Simulation summary

Task: estimate the PBEsol result for Cr2O3 (Immm, No. 71) (UUD spin structure).
Answer: magnetic moment per atom 0.4 Bohr magnetons per atom

Task: estimate the HSE06 result for In2BiTe (P4/mmm) (on the lattice of In2BiSe).
Answer: computed E_gap 0.0 eV

Task: estimate the MACE-MPA-0 (machine-learned potential) result for MnNiSe2O8 (P-3m1) (remark: not the ground state).
Answer: incompressibility 85 GPa

Q: What does r2SCAN give for Ta4Ca3NaN8 (R-3m, No. 166) (uniaxially strained by +1.5% along [11-20])?
A: The density of states within about 0.4 eV of the Fermi energy is 0.301 states/eV per atom, the energy difference ΔE with respect to the unstrained lattice is 3.110 meV/atom and the uniaxial tensile stress (negative in compression) is 5.651 GPa.